Calculated properties

rhombohedral Rb2Au6SnSi (#160) by DFT (LDA) => DOS near EF (about ±0.4 eV) 0.205 states/eV per atom
(110)-oriented tetragonal MnFeCoPd surface (#99), d_slab = 7.7 Å by DFT-PBEsol => avg. NN distance rNN 2.416 angstrom, height difference between the highest and lowest nuclei in the film 6.124 angstrom, minimum distance between any two atoms 2.266 angstrom
Mn2Ni4Au2N (I4/mmm) by DFT (LDA) (remark: not the ground state; doubtful: it includes the strain energy of another functional's geometry) => formation enthalpy -0.06 eV/atom
BaTiO3 (C2221) by r2SCAN+D3(BJ)-ATM => formation enthalpy -3.45 eV/atom; vs experiment: BaTiO3 (P4mm): formation enthalpy -1659.8 kJ/mol (298 K)
tetragonal Pd2Te (#139) by DFT-HSE06 => computed bandgap 0.00 eV
(001)-oriented orthorhombic La2Sb surface (#62), d_slab = 5.2 Å by DFT-HSE06 => DOS near EF (about ±0.2 eV) 1.420 states/eV per atom
orthorhombic Cs3KSc4Te8 (#44) by DFT-r2SCAN (remark: doubtful) => electron effective mass m* 0.65 m_0
trigonal LiSr3Ru2O9 (#147), substitutional calcium on the strontium site (Ca(Sr)) (site 1 of 2), 1 in every 9 substituted by optB88-vdW => DOS near EF (about ±0.4 eV) 0.586 states/eV per atom